Computed values

With SevenNet-0 (machine-learned potential), we obtain for ScGeTaO6 (P42nm) a bulk modulus of 194 GPa. Calculations on MgSnN2 (Cm) with SevenNet-l3i5+D3(BJ) (machine-learned potential) yield a bulk modulus of 118 GPa. With DFT-PBEsol, we obtain for Fe₂ZnSi (P4/mmm, no. 123) (remark: doubtful) a bulk modulus of 205 GPa. Calculations on Zr₂Au₂C (R-3m, no. 166) with MACE-MPA-0 (machine-learned potential) yield a bulk modulus of 125 GPa. Calculations on WO2 (Fm-3m) with DFT-PBEsol yield a bulk modulus of 328 GPa. Calculations on SrIr₃In₂ (P6/mmm, no. 191) with SevenNet-0 (machine-learned potential) yield a bulk modulus of 118 GPa. Calculations on C₆H₄F₄Br₂As₂ (P-1, no. 2) with PET-MAD-S 1.6+D3(BJ) (machine-learned potential) yield a bulk modulus of 6 GPa. With DFT-PBEsol, we obtain for YNb₂Al₄ (I4/mmm, no. 139) a bulk modulus of 119 GPa.